First-principles data

Within r2SCAN with HSE06 band edges, In on Ti's site in In2TiO5 (space group Pnma) is found to have a N$_{unpaired}$ (q = +2) of 1, a N$_{unpaired}$ (q = +1) of 0.00, a N$_{unpaired}$ (q = 0) of 1 and a N$_{unpaired}$ (q = -1) of 0.00.
Within r2SCAN with HSE06 band edges, Cl on O's site in Al4GeO8 (space group C2/m) (site 4i at 0.44 0 0.08) is found to have a N$_{unpaired}$ (q = +1) of 0.00, a N$_{unpaired}$ (q = 0) of 1 and a N$_{unpaired}$ (q = -1) of 0.00.